Computed values

Crystal  Space group  System  Theory  Remark  Result
rhombohedral Sc2TiBiO6  #146  -  DFT (PBEsol)  -  ΔHf -2.8 eV per atom
In3Al3N5P  P3m1  -  PET-MAD-S 1.6 (machine-learned potential)  -  bulk elastic modulus 142 GPa
cubic Ba2Si  #225  +1.5% biaxial strain in the (001) plane  rSCAN  -  mean atomic volume 44 A^3/atom
trigonal TaSiC2  #156  -  LAK  doubtful: it includes the strain energy of another functional's geometry  ΔHf 0.0 eV per atom